formula; symmetry; system; method; remark; ΔE_sub [eV]
L12 LaTl3; Pm-3m; Cd substituting for Tl, 1 in 24; vdW-DF-cx; doubtful: it includes the strain energy of another functional's geometry; 0.16